* a-SiO2 slab with 4.1 surface OH per nm², reaction [C6H4N3]* + HfCl4 → Cl* + [C6H4N3]HfCl3 at a full inhibitor layer of benzotriazole (bound by benzotriazole + OH* → C6H4N3* + H2O; 2.1 per nm²), less one molecule per cell,, 1.45 nm² supercell, gas pressure 10 Pa: transition-state theory on optB88-vdW//r2SCAN+rVV10 (remark: not checked against measurements; an unconfirmed saddle; one patch of a glass that a learned potential made; the reference layer relaxed to a lower form; the slab has a lower form; with estimated vibrations) log10 of the rate constant of the reaction from the adsorbed state in s⁻¹ (250 °C) -2.6